Relaxed structures from a DFT study of Cu on Si's site at the Si core of the Lomer edge dislocation in SiC (F-43m)

They can include metastable forms and reference structures, such as a clean host or a free molecule. Learned potentials proposed many of the starting structures, and made any amorphous part.

The defect in the dipole's cell (C280CuSi279, charge -1), relaxed in r2SCAN:
560
Lattice="15.3561 -15.482 -1.5404 15.3562 15.482 1.5401 0 0 12.3218" pbc="T T T"
Si 15.316 -13.823 -0.001
C 13.916 -12.655 -0.001
C 16.968 -12.726 0
Si 15.749 -9.4 -0.001
Si 18.826 -9.442 0
Si 12.739 -9.322 -0.001
Si 9.729 -9.207 -0.001
C 20.433 -8.353 0
C 14.278 -8.268 0
C 17.313 -8.303 0
C 8.189 -8.195 -0.002
C 11.273 -8.211 -0.002
Si 6.657 -5.155 0
Si 9.729 -5.17 0.004
Si 12.74 -5.08 0.003
Si 15.733 -4.991 0
Si 18.821 -4.95 -0.001
Si 21.967 -4.881 -0.001
Si 25.125 -4.88 -0.001
C 8.202 -4.192 0.007
C 11.206 -4.073 0.007
C 5.189 -4.05 -0.001
C 14.167 -3.91 0
C 17.216 -3.861 0
C 20.34 -3.791 -0.001
C 26.751 -3.791 0
C 23.545 -3.693 -0.001
Si 7.045 -1.024 0.037
Si 9.337 -1.038 0.014
Si 4.182 -0.678 0
Si 12.191 -0.678 0
Si 1.13 -0.583 -0.002
Si 15.246 -0.583 0
Si 18.352 -0.516 0
Si 28.736 -0.516 -0.001
Si 21.549 -0.365 0
Si 25.539 -0.365 -0.001
C 15.068 -14.908 1.54
Si 14.075 -11.567 1.539
Si 17.124 -11.634 1.54
C 18.758 -10.557 1.54
C 15.665 -10.492 1.54
C 12.679 -10.378 1.539
Si 8.189 -7.183 1.54
Si 11.277 -7.193 1.541
Si 14.29 -7.201 1.541
Si 17.325 -7.193 1.54
Si 20.436 -7.205 1.54
Si 23.546 -7.209 1.54
C 6.642 -6.179 1.54
C 9.742 -6.188 1.543
C 12.784 -6.126 1.542
C 15.789 -6.084 1.54
C 18.868 -6.075 1.54
C 21.99 -6.035 1.54
Si 8.188 -3.176 1.541
Si 5.262 -3.01 1.542
Si 11.126 -3.023 1.542
Si 14.04 -2.823 1.54
Si 17.095 -2.76 1.54
Si 20.256 -2.667 1.54
Si 26.835 -2.667 1.54
Si 23.546 -2.538 1.54
C 9.61 -2.056 1.546
C 3.932 -1.759 1.542
C 12.447 -1.762 1.54
C 15.464 -1.672 1.54
C 18.559 -1.612 1.54
C 28.531 -1.612 1.54
C 21.771 -1.481 1.54
C 25.318 -1.481 1.54
Si 6.224 1.438 1.539
Si 10.141 1.432 1.54
Si 3.049 1.596 1.538
Si 13.325 1.596 1.54
Si 16.416 1.661 1.54
Si 19.438 1.758 1.54
Si 27.65 1.756 1.539
Si 22.255 2.085 1.54
Si 24.833 2.084 1.54
C 8.189 2.412 1.541
C 4.774 2.663 1.543
C 11.596 2.655 1.54
C 14.762 2.756 1.54
C 17.815 2.829 1.54
C 20.701 3.047 1.54
C 26.387 3.046 1.539
C 23.544 3.321 1.54
Si 6.623 5.943 1.539
Si 9.755 5.944 1.539
Si 12.904 6.038 1.539
Si 15.986 6.086 1.538
Si 18.996 6.165 1.538
Si 22.003 6.277 1.539
C 8.189 7.111 1.54
C 11.302 7.13 1.54
C 14.419 7.177 1.539
C 17.457 7.22 1.538
C 20.462 7.276 1.538
Si 19.008 10.421 1.537
Si 12.916 10.534 1.54
Si 16.007 10.496 1.54
C 14.52 11.622 1.54
C 17.571 11.578 1.539
C 6.779 -2.043 1.566
Si 15.316 -13.822 3.081
C 13.916 -12.655 3.08
C 16.968 -12.726 3.08
Si 15.75 -9.401 3.08
Si 18.827 -9.442 3.08
Si 12.741 -9.325 3.08
Si 9.73 -9.209 3.08
C 20.433 -8.353 3.08
C 14.28 -8.27 3.08
C 17.314 -8.303 3.079
C 8.188 -8.198 3.08
C 11.276 -8.216 3.08
Si 6.652 -5.162 3.08
Si 9.728 -5.168 3.08
Si 12.738 -5.078 3.08
Si 15.732 -4.991 3.08
Si 18.821 -4.95 3.08
Si 21.967 -4.881 3.08
Si 25.124 -4.88 3.08
C 8.193 -4.185 3.08
C 5.181 -4.06 3.08
C 11.203 -4.068 3.08
C 14.166 -3.909 3.08
C 17.216 -3.861 3.08
C 20.34 -3.791 3.08
C 26.75 -3.791 3.08
C 23.545 -3.693 3.08
Si 7.042 -1.034 3.08
Si 9.34 -1.043 3.08
Si 4.182 -0.677 3.08
Si 12.196 -0.679 3.08
Si 1.13 -0.583 3.08
Si 15.248 -0.584 3.08
Si 18.354 -0.516 3.08
Si 28.736 -0.516 3.08
Si 21.55 -0.365 3.08
Si 25.539 -0.365 3.08
C 5.897 0.383 3.08
C 10.483 0.374 3.08
C 2.8 0.515 3.08
C 13.577 0.513 3.08
C 16.664 0.575 3.08
C 19.76 0.672 3.08
C 27.328 0.671 3.08
C 22.725 1.067 3.08
C 24.363 1.067 3.08
Si 8.188 3.575 3.08
Si 4.904 3.764 3.08
Si 11.468 3.76 3.08
Si 14.608 3.85 3.08
Si 17.658 3.918 3.08
Si 20.609 4.101 3.08
Si 26.479 4.098 3.08
Si 23.544 4.288 3.08
C 6.596 4.785 3.08
C 9.781 4.785 3.08
C 12.972 4.921 3.08
C 16.068 4.993 3.08
C 19.054 5.108 3.079
C 22.014 5.269 3.079
C 25.075 5.268 3.079
Si 11.3 8.278 3.08
Si 14.409 8.289 3.08
Si 17.448 8.289 3.079
Si 20.461 8.298 3.079
C 9.745 9.447 3.08
C 12.867 9.407 3.08
C 15.945 9.399 3.08
C 18.957 9.366 3.078
Si 14.641 12.724 3.08
Si 17.697 12.661 3.08
C 16.27 13.811 3.08
C 15.067 -14.908 4.62
Si 14.075 -11.568 4.621
Si 17.124 -11.635 4.621
C 18.756 -10.556 4.617
C 15.665 -10.492 4.62
C 12.679 -10.378 4.621
Si 8.189 -7.183 4.62
Si 11.277 -7.193 4.619
Si 14.291 -7.202 4.62
Si 17.326 -7.195 4.62
Si 20.436 -7.207 4.621
Si 23.545 -7.21 4.621
C 6.642 -6.179 4.621
C 9.742 -6.188 4.617
C 12.784 -6.127 4.618
C 15.79 -6.085 4.62
C 18.868 -6.076 4.621
C 21.99 -6.036 4.62
Si 8.188 -3.176 4.619
Si 5.262 -3.01 4.618
Si 11.126 -3.023 4.618
Si 14.04 -2.823 4.62
Si 17.095 -2.76 4.62
Si 20.256 -2.667 4.62
Si 26.835 -2.667 4.62
Si 23.546 -2.538 4.62
C 9.61 -2.056 4.615
C 6.779 -2.043 4.595
C 3.932 -1.759 4.619
C 12.447 -1.762 4.621
C 15.464 -1.672 4.62
C 18.559 -1.612 4.62
C 28.531 -1.612 4.62
C 21.771 -1.481 4.62
C 25.318 -1.481 4.62
Si 6.224 1.438 4.621
Si 10.141 1.432 4.62
Si 3.049 1.596 4.622
Si 13.325 1.596 4.62
Si 16.416 1.661 4.62
Si 19.438 1.758 4.62
Si 27.65 1.757 4.62
Si 22.255 2.085 4.62
Si 24.833 2.085 4.62
C 8.189 2.412 4.62
C 4.774 2.663 4.617
C 11.596 2.655 4.62
C 14.762 2.756 4.62
C 17.815 2.829 4.62
C 20.701 3.047 4.62
C 26.387 3.046 4.62
C 23.544 3.321 4.62
Si 6.623 5.943 4.621
Si 9.755 5.944 4.621
Si 12.904 6.037 4.622
Si 15.985 6.086 4.621
Si 18.995 6.164 4.62
Si 22.002 6.275 4.62
C 8.189 7.111 4.62
C 11.301 7.13 4.62
C 14.418 7.176 4.621
C 17.456 7.218 4.621
C 20.461 7.274 4.62
Si 19.002 10.413 4.62
Si 12.915 10.534 4.62
Si 16.004 10.494 4.62
C 14.519 11.622 4.62
C 17.569 11.575 4.62
Si 7.045 -1.023 6.123
Si 9.337 -1.038 6.146
C 5.881 0.377 6.141
Si 15.313 -13.823 6.162
C 13.914 -12.655 6.161
C 16.964 -12.727 6.16
Si 15.749 -9.401 6.161
Si 18.827 -9.446 6.161
Si 12.739 -9.323 6.161
Si 9.729 -9.207 6.161
C 20.433 -8.355 6.161
C 14.279 -8.268 6.161
C 17.314 -8.305 6.161
C 8.188 -8.195 6.162
C 11.273 -8.211 6.162
Si 6.657 -5.155 6.16
Si 9.729 -5.17 6.156
Si 12.74 -5.081 6.157
Si 15.733 -4.992 6.16
Si 18.821 -4.95 6.161
Si 21.967 -4.881 6.161
Si 25.124 -4.88 6.161
C 8.202 -4.192 6.153
C 11.206 -4.073 6.153
C 5.189 -4.05 6.161
C 14.168 -3.911 6.16
C 17.216 -3.862 6.161
C 20.34 -3.791 6.161
C 26.751 -3.791 6.16
C 23.545 -3.693 6.161
Si 4.182 -0.678 6.16
Si 12.191 -0.677 6.16
Si 1.13 -0.583 6.162
Si 15.246 -0.583 6.16
Si 18.352 -0.516 6.16
Si 28.736 -0.516 6.161
Si 21.549 -0.365 6.16
Si 25.539 -0.365 6.161
C 10.481 0.376 6.159
C 2.797 0.514 6.16
C 13.574 0.512 6.161
C 16.662 0.575 6.161
C 19.759 0.672 6.161
C 27.327 0.671 6.16
C 22.724 1.067 6.16
C 24.362 1.067 6.16
Si 8.186 3.571 6.164
Si 4.905 3.764 6.16
Si 11.462 3.755 6.164
Si 14.605 3.848 6.162
Si 17.656 3.918 6.161
Si 20.608 4.1 6.161
Si 26.479 4.098 6.161
Si 23.543 4.287 6.161
C 6.597 4.784 6.16
C 9.78 4.785 6.16
C 12.969 4.917 6.163
C 16.066 4.991 6.162
C 19.053 5.107 6.161
C 22.013 5.269 6.161
C 25.074 5.268 6.161
Si 11.299 8.278 6.161
Si 14.409 8.289 6.161
Si 17.448 8.289 6.162
Si 20.461 8.298 6.161
C 9.745 9.447 6.161
C 12.867 9.407 6.161
C 15.946 9.4 6.161
C 18.957 9.366 6.163
Si 14.641 12.724 6.161
Si 17.697 12.661 6.16
C 16.27 13.811 6.16
C 6.814 -2.033 7.587
C 15.058 -14.91 7.701
Si 14.074 -11.567 7.701
Si 17.123 -11.636 7.701
C 18.758 -10.561 7.701
C 15.664 -10.492 7.701
C 12.678 -10.378 7.701
Si 8.188 -7.178 7.702
Si 11.273 -7.188 7.702
Si 14.289 -7.2 7.701
Si 17.326 -7.195 7.701
Si 20.436 -7.207 7.701
Si 23.546 -7.21 7.701
C 6.644 -6.17 7.704
C 9.738 -6.178 7.703
C 12.782 -6.123 7.701
C 15.789 -6.085 7.701
C 18.868 -6.076 7.701
C 21.99 -6.036 7.701
Si 8.184 -3.157 7.69
Si 5.283 -2.971 7.698
Si 11.137 -3.034 7.69
Si 14.042 -2.826 7.7
Si 17.095 -2.76 7.701
Si 20.256 -2.667 7.701
Si 26.836 -2.667 7.701
Si 23.546 -2.538 7.701
C 9.626 -2.067 7.671
C 3.929 -1.75 7.7
C 12.45 -1.767 7.697
C 15.463 -1.672 7.7
C 18.557 -1.612 7.701
C 28.53 -1.613 7.701
C 21.77 -1.48 7.701
C 25.317 -1.481 7.701
Si 6.179 1.38 7.72
Si 10.091 1.433 7.697
Si 3.044 1.591 7.707
Si 13.308 1.596 7.699
Si 16.409 1.661 7.7
Si 19.435 1.758 7.701
Si 27.648 1.756 7.701
Si 22.253 2.085 7.701
Si 24.831 2.084 7.701
C 8.207 2.409 7.697
C 11.579 2.641 7.705
C 4.769 2.668 7.691
C 14.753 2.752 7.702
C 17.81 2.828 7.701
C 20.698 3.047 7.701
C 26.385 3.046 7.701
C 23.542 3.321 7.701
Si 6.623 5.939 7.702
Si 9.755 5.944 7.701
Si 12.903 6.037 7.702
Si 15.985 6.086 7.702
Si 18.995 6.165 7.702
Si 22.003 6.277 7.702
C 8.189 7.111 7.701
C 11.301 7.13 7.701
C 14.418 7.177 7.702
C 17.457 7.219 7.703
C 20.462 7.276 7.703
Si 19.008 10.421 7.704
Si 12.916 10.534 7.701
Si 16.007 10.496 7.701
C 14.52 11.622 7.701
C 17.571 11.578 7.701
Si 15.313 -13.823 9.24
C 13.914 -12.655 9.241
C 16.964 -12.726 9.242
Si 15.748 -9.4 9.241
Si 18.827 -9.446 9.241
Si 12.738 -9.322 9.241
Si 9.729 -9.207 9.241
C 20.433 -8.355 9.241
C 14.278 -8.268 9.241
C 17.314 -8.305 9.241
C 8.188 -8.195 9.241
C 11.272 -8.211 9.241
Si 9.72 -5.154 9.241
Si 6.657 -5.141 9.241
Si 12.737 -5.077 9.241
Si 15.732 -4.992 9.241
Si 18.821 -4.95 9.241
Si 21.967 -4.881 9.241
Si 25.125 -4.88 9.241
C 8.193 -4.159 9.241
C 11.203 -4.063 9.241
C 5.198 -4.026 9.241
C 14.166 -3.91 9.241
C 17.215 -3.862 9.241
C 20.34 -3.791 9.241
C 26.751 -3.791 9.241
C 23.545 -3.693 9.241
Si 9.316 -1.165 9.241
Cu 7.046 -1.016 9.241
Si 4.198 -0.661 9.241
Si 12.171 -0.707 9.241
Si 1.126 -0.58 9.241
Si 15.236 -0.588 9.241
Si 18.348 -0.517 9.241
Si 28.734 -0.515 9.241
Si 21.548 -0.365 9.241
Si 25.538 -0.365 9.241
C 5.759 0.415 9.241
C 10.354 0.354 9.241
C 2.774 0.504 9.241
C 13.537 0.512 9.241
C 16.65 0.575 9.241
C 19.755 0.672 9.241
C 27.323 0.67 9.241
C 22.722 1.068 9.241
C 24.36 1.066 9.241
Si 8.193 3.565 9.241
Si 4.905 3.753 9.241
Si 11.46 3.754 9.241
Si 14.603 3.848 9.241
Si 17.655 3.918 9.241
Si 20.608 4.1 9.241
Si 26.478 4.098 9.241
Si 23.543 4.287 9.241
C 6.598 4.778 9.241
C 9.781 4.787 9.241
C 12.968 4.917 9.241
C 16.065 4.991 9.241
C 19.053 5.107 9.241
C 22.013 5.268 9.241
C 25.074 5.267 9.241
Si 11.3 8.278 9.241
Si 14.411 8.291 9.241
Si 17.452 8.294 9.243
Si 20.464 8.303 9.243
C 9.745 9.447 9.241
C 12.868 9.408 9.241
C 15.948 9.402 9.242
C 18.962 9.373 9.245
Si 14.642 12.725 9.241
Si 17.704 12.669 9.242
C 16.268 13.811 9.241
C 15.067 -14.908 10.781
Si 14.074 -11.567 10.781
Si 17.123 -11.634 10.78
C 18.756 -10.556 10.784
C 15.664 -10.491 10.781
C 12.678 -10.378 10.781
Si 8.188 -7.178 10.78
Si 11.273 -7.188 10.78
Si 14.289 -7.2 10.781
Si 17.325 -7.195 10.781
Si 20.436 -7.207 10.781
Si 23.546 -7.21 10.781
C 6.644 -6.17 10.778
C 9.738 -6.178 10.779
C 12.781 -6.123 10.781
C 15.789 -6.084 10.781
C 18.868 -6.076 10.781
C 21.99 -6.036 10.781
Si 8.184 -3.157 10.792
Si 5.283 -2.971 10.785
Si 11.137 -3.034 10.792
Si 14.042 -2.826 10.782
Si 17.095 -2.76 10.781
Si 20.256 -2.667 10.781
Si 26.836 -2.667 10.781
Si 23.546 -2.538 10.781
C 9.625 -2.067 10.811
C 3.929 -1.751 10.782
C 12.45 -1.767 10.785
C 15.463 -1.672 10.782
C 18.557 -1.612 10.781
C 28.53 -1.613 10.781
C 21.77 -1.48 10.781
C 25.317 -1.481 10.781
Si 6.178 1.38 10.762
Si 10.092 1.433 10.786
Si 3.044 1.591 10.775
Si 13.308 1.596 10.783
Si 16.409 1.661 10.782
Si 19.435 1.758 10.781
Si 27.648 1.756 10.781
Si 22.253 2.085 10.781
Si 24.831 2.084 10.781
C 8.207 2.409 10.785
C 11.579 2.641 10.777
C 4.769 2.668 10.792
C 14.753 2.751 10.78
C 17.811 2.827 10.781
C 20.699 3.046 10.781
C 26.385 3.046 10.781
C 23.542 3.32 10.781
Si 6.623 5.939 10.78
Si 9.755 5.944 10.781
Si 12.903 6.037 10.78
Si 15.986 6.086 10.781
Si 18.996 6.165 10.781
Si 22.003 6.277 10.781
C 8.189 7.111 10.781
C 11.302 7.13 10.781
C 14.419 7.177 10.781
C 17.457 7.219 10.781
C 20.462 7.276 10.781
Si 19.017 10.434 10.781
Si 12.917 10.535 10.781
Si 16.01 10.498 10.781
C 14.521 11.623 10.781
C 17.573 11.581 10.781
C 6.813 -2.033 10.895
C 5.881 0.377 12.341
C 10.481 0.376 12.323
C 2.797 0.514 12.323
C 13.574 0.512 12.321
C 16.662 0.575 12.321
C 19.759 0.672 12.321
C 27.327 0.671 12.321
C 22.724 1.067 12.321
C 24.362 1.067 12.321
Si 8.186 3.571 12.318
Si 4.904 3.764 12.322
Si 11.462 3.755 12.318
Si 14.605 3.848 12.32
Si 17.657 3.918 12.321
Si 20.609 4.1 12.321
Si 26.478 4.098 12.321
Si 23.543 4.287 12.321
C 6.597 4.784 12.323
C 9.78 4.785 12.322
C 12.969 4.917 12.319
C 16.066 4.991 12.32
C 19.053 5.107 12.321
C 22.013 5.268 12.321
C 25.074 5.267 12.321
Si 11.3 8.278 12.321
Si 14.411 8.291 12.321
Si 17.452 8.294 12.319
Si 20.464 8.303 12.32
C 9.745 9.447 12.321
C 12.868 9.408 12.321
C 15.948 9.402 12.321
C 18.962 9.373 12.318
Si 14.642 12.725 12.322
Si 17.704 12.669 12.321
C 16.268 13.811 12.322
